* amorphous SiO2 with 4.1 Si-CH3 per nm², etch step (*O)2Si(CH3)2 + HF(g) + HF(g) → (*O)2SiF(CH3) + CH4(g) + HF(g) (HF replacing CH3, with a second HF as the proton's relay), at the Si that starts bonded to O at 1.64, O at 1.65, C at 1.84 and C at 1.85 Å, whose 1.85 Å bond breaks, 1.45 nm² cell: r2SCAN+rVV10 (remark: one patch of a glass that a learned potential made; one site of one small amorphous model) Si-F distance at the transition state (a bond that the reaction forms) 2.36 Å, F-H distance at the transition state (a bond that the reaction forms) 1.15 Å, C-H distance at the transition state (a bond that the reaction forms) 1.23 Å, F-H distance at the transition state (a bond that the reaction breaks, shorter of two) 1.13 Å, F-H distance at the transition state (a bond that the reaction breaks, longer of two) 1.43 Å, Si-C distance at the transition state (a bond that the reaction breaks) 2.08 Å
* Si(100)(2×1) with two H atoms per dimer (one on each Si), etch step (*Si)2(*SiH)SiF + HF(g) + H2O(g) → (*Si)(*SiH)SiF2 + *SiH + H2O(g) (HF breaking the Si-Si back bond, with H2O as the proton's relay; biaxially strained by -2%), simulation cell of 1.14 nm²: r2SCAN+rVV10 (remark: the saddle covers only a later part of the step) Si-F distance at the transition state (a bond that the reaction forms) 1.65 Å, O-H distance at the transition state (a bond that the reaction forms) 0.99 Å, Si-H distance at the transition state (a bond that the reaction forms) 1.93 Å, F-H distance at the transition state (a bond that the reaction breaks) 1.65 Å, O-H distance at the transition state (a bond that the reaction breaks) 1.13 Å, Si-Si distance at the transition state (a bond that the reaction breaks) 3.03 Å